## the reaction MoCp(CO)2(NO)* → MoCp(CO)(NO)* + CO* on Mo(321) precovered with 10.8 NH per nm², 1.67 nm² cell
RPBE//rev-vdW-DF2 results
remark: the saddle has no imaginary mode on a rigid slab; an earlier saddle may be higher; it binds differently on the clean surface
ΔETS relative to the clean surface (gas-phase reference for both): 4.34 eV

## Ru(acac)2(CO)2* → Ru(acac)(CO)2* + acac* on Ru(10-15)/O (5.9 O per nm²), 1.69 nm² cell, acac: acetylacetonate
rev-vdW-DF2 results
remark: this method missed its lab check on clean surfaces' barriers; the layer rearranges into a higher form than its reference, and a lower one may exist; the search may have missed a lower arrangement of the layer; the clean surface was searched harder than the layer; DFT didn't follow the whole path; the clean surface's value is doubtful; it binds differently on the clean surface
ΔETS relative to the clean surface (gas-phase reference for both): 2.52 eV